Simulation summary

crystal  system  method  remark  result
bare anatase TiO2(101)  surface O atom (bonded to 3 Ti; 2.4 Å below the surface's top heavy atom; one of 6 alike)  HSE06 ΔSCF on r²SCAN+rVV10 geometries  -  O 1s core-electron binding energy (CEBE) relative to vacuum after calibration to a single measured line 536.25 eV; O 1s CLS relative to the substrate component 0.61 eV
clean Ir(111)  O atom (bonded to O, and to Ir of the surface; one of 2 alike) of intact adsorbed O2, 0.98 nm⁻² coverage  r²SCAN ΔSCF on r²SCAN+rVV10 geometries  -  EB(O 1s) (EF = 0, calibrated to one experimental line) 530.69 eV
bixbyite-phase In2O3 (111) surface after fluorination (3.4 × 10¹⁴ bridging F atoms/cm²)  surface O atom (bonded to 4 In; 1.8 Å below the surface's top heavy atom; one of 9 alike)  HSE06 ΔSCF on r²SCAN+rVV10 geometries  its lab check passed, but had no case like this  O 1s core-electron binding energy (CEBE) relative to vacuum after calibration to a single measured line 535.55 eV; O 1s CLS relative to the substrate component 0.19 eV
hydroxylated (-111) surface of monoclinic HfO2 with 2.3 terminal and 2.3 bridging OH groups per nm²  surface O atom (bonded to 3 Hf, and to Hf of the adsorbate; 1.2 Å below the adsorbate-free surface's top heavy atom) beside the adsorbed product of the step O-Hf(C5H5)(NMe2)2* + H2O → O-Hf(C5H5)(NMe2)(OH)* + HNMe2 (earlier: HfCp(NMe2)3 binds at O-H and loses NMe2 as HNMe2), 0.76 nm⁻² coverage  HSE06 ΔSCF on r²SCAN+rVV10 geometries  its lab check passed, but had no case like this; the product may have lower forms  BE(O 1s) relative to E_vac of the surface prior to adsorption (single-line experimental calibration) 535.17 eV; O 1s CLS relative to the substrate component -0.02 eV